{"formula": "Mo3Si", "sg": "Pm-3n", "case": "Cd migration by the interstitial mechanism", "xc": "RPBE on r2SCAN geometries", "remark": "not checked against measurements; a lower path may be missing", "barrier to long-range 3D migration [eV]": 2.01, "formation energy of the highest transition state for Cd migration, referenced to bulk Cd [eV]": 9.89}
{"formula": "diffusion of the pair of substitutional Mg and a vacancy on Ti sites along the (011) twin boundary in C54 TiSi2", "case": "a shortest, c longest", "xc": "DFT (r2SCAN)", "remark": "not checked against measurements", "migration activation energy Ea,m parallel to [100] [eV]": 4.14, "migration activation energy Ea,m parallel to [01-1] [eV]": 2.94, "lowest activation energy for migration along the boundary minus that in the bulk [eV]": -1.06, "migration barrier in the easiest direction minus the bulk's, plus the segregation energy [eV]": -2.31}
{"formula": "Pd2Si", "sg": "P-62m", "case": "Na migration by the interstitial mechanism", "xc": "PBEsol on r2SCAN geometries", "remark": "not checked against measurements", "energy barrier for migration parallel to [001] [eV]": 2.65, "formation energy of the highest transition state for Na migration, referenced to bulk Na [eV]": 4.17}
{"formula": "RuAl (ruthenium monoaluminide)", "sg": "Pm-3m", "case": "Os diffusion by exchange with a vacancy, occupying the Al lattice site, associated with a missing Al atom", "xc": "PBEsol on r2SCAN geometries", "remark": "not checked against measurements; an upper bound; a lower path may be missing; activation energies built on it missed their lab check", "barrier to long-range 3D migration [eV]": 4.55, "peak energy of the highest impurity–vacancy exchange step, measured from the most strongly bound impurity–vacancy pair [eV]": 2.55}
{"formula": "rutile stannic oxide", "case": "V_O-mediated S_O diffusion, path: the lowest for long-range travel along one line, charge +2", "xc": "DFT (r2SCAN)", "remark": "not checked against measurements", "migration barrier Em [eV]": 2.23}
{"formula": "TaC (tantalum monocarbide)", "sg": "Fm-3m", "case": "Y diffusion by exchange with a vacancy, occupying the Ta lattice site, associated with a missing Ta atom", "xc": "PBEsol on r2SCAN geometries", "remark": "not checked against measurements; activation energies built on it missed their lab check", "barrier to long-range 3D migration [eV]": 5.63, "peak energy of the highest impurity–vacancy exchange step, measured from the most strongly bound impurity–vacancy pair [eV]": 4.92}
{"formula": "TiTaN2", "sg": "I41/amd", "case": "Rh migration by the interstitial mechanism, an ordered alloy", "xc": "PBEsol on r2SCAN geometries", "remark": "not checked against measurements", "energy barrier for migration parallel to [100] [eV]": 0.79, "barrier to long-range 3D migration [eV]": 0.89, "formation energy of the highest transition state for Rh migration, referenced to bulk Rh [eV]": 8.95}
{"formula": "CuAu-I ordered InGaAs2", "sg": "P-4m2", "case": "V_As-mediated Se_As diffusion, an ordered alloy, path: the lowest for long-range travel within one plane, charge +2", "xc": "hybrid DFT (HSE06)", "remark": "the pair may not be bound; not checked against measurements", "migration barrier Em [eV]": 2.51}